DFT results

When SrMgPF [R-3m] is calculated with r2SCAN, the volume per atom is 20.6 Å³/atom.
We ran r2SCAN+rVV10 on Cs4HgS2 [R-3m] and found that its density ρ is 4.79 g/cm^3 and its cohesive energy is 2.48 eV atom⁻¹.
When SrMn3HfN5 [P4/nmm] is calculated with r2SCAN, the maximum local moment m_max is 3.30 Bohr magnetons, the volume magnetization μ0M is 0.01 T, the absolute spin polarisation at the Fermi level is 3 % and the ferromagnetic stabilization energy relative to the lowest competing magnetic order is -130 meV per magnetic atom.
When Ag2HfIrO5 [Pmn2_1] is calculated with r2SCAN, the heat of formation is -1.58 eV atom⁻¹.
We ran r2SCAN+rVV10 on Ni3CdZn4 [I-42m] and found that its volume per atom is 13.9 Å³/atom.
We ran HSE06 on CdZnB2As4 [I-42m] and found that its calculated energy gap is 0.00 eV.
We ran r2SCAN+U on La8Ti5Tc3O28 [R-3m] and found that its density ρ is 6.04 g/cm^3 and its signed distance to the hull of all other phases (positive above) is 35 meV/atom.
We ran r2SCAN on Rh4SnTe3 [P6_3/mmc] and found that its magnetic moment per atom is 0.00 μB/atom.
We ran r2SCAN+U+rVV10 on TiAsO3 [Pmm2] and found that its heat of formation is -2.27 eV atom⁻¹.
We ran r2SCAN on ordered Co3Ge0.5Si0.5 [P4/mmm] and found that its density ρ is 8.58 g/cm^3, its signed distance to the hull of all other phases (positive above) is 15 meV/atom, its cohesive energy is 4.74 eV atom⁻¹ and its DOS at EF is 0.46 per eV per atom.
When Y5Cu6 [Cmmm] is calculated with r2SCAN, the calculated energy gap is 0.00 eV.
We ran r2SCAN on BaSr2MnPHF4 [R3m] and found that its density ρ is 4.34 g/cm^3, its signed distance to the hull of all other phases (positive above) is 59 meV/atom and its cohesive energy is 4.66 eV atom⁻¹.
We ran the RPA on the bulk modulus (on r2SCAN's orbitals) on AgIn2AsS2 [I-4m2] and found that its RPA bulk modulus is 62 GPa.
When Zr6MnRu3Al2O2 [P4mm] is calculated with r2SCAN, the heat of formation is -1.15 eV atom⁻¹.
When Sr3YFeN4 [P-1] is calculated with r2SCAN, the calculated energy gap is 0.70 eV.
When Ru3B4 [R-3m] is calculated with r2SCAN, the heat of formation is -0.33 eV atom⁻¹.
When Fe3TiO6 [P1] is calculated with r2SCAN+U, the heat of formation is -2.13 eV atom⁻¹.
We ran r2SCAN on Ti9Mo3Al4 [Pm-3m] and found that its density ρ is 5.31 g/cm^3, its signed distance to the hull of all other phases (positive above) is 27 meV/atom, its cohesive energy is 4.91 eV atom⁻¹ and its DOS at EF is 0.66 per eV per atom.
When Mg4Ti3VN8 [R-3m] is calculated with PBEsol, the volume per atom is 9.5 Å³/atom.
When SrPbAc2Ni2Ru2O12 [P-1] is calculated with r2SCAN, the modulus of rigidity (G) is 60 GPa and the elastic modulus is 159 GPa.
We ran r2SCAN+rVV10 on NiP2Se7 [C2/m] and found that its maximum local moment m_max is 1.30 Bohr magnetons, its volume magnetization μ0M is 0.00 T and its ferromagnetic stabilization energy relative to the lowest competing magnetic order is -10 meV per magnetic atom.
When Cu3Si2Bi3 [P1] is calculated with r2SCAN+rVV10, the density ρ is 8.34 g/cm^3, the signed distance to the hull of all other phases (positive above) is 57 meV/atom, the cohesive energy is 3.69 eV atom⁻¹ and the DOS at EF is 0.20 per eV per atom.
We ran r2SCAN+U on CuAuCrO5 [C2/m] and found that its calculated energy gap is 0.72 eV.
When RbMgScS3 [Cmcm] is calculated with HSE06, the calculated energy gap is 3.32 eV.